Computed values

CsInRuH₆ (space group P312, #149) by r2SCAN+D3(BJ)-ATM => static dielectric constant 11.6
LiCdInSe₃ (space group Cm, #8), +2.4% biaxial strain in the (001) plane by r²SCAN => static dielectric constant 9.3